Calculations on NaScO2 (I41/amd) with r²SCAN yield a density of 3.68 g/cm³ and a cohesive energy of 5.73 eV/atom.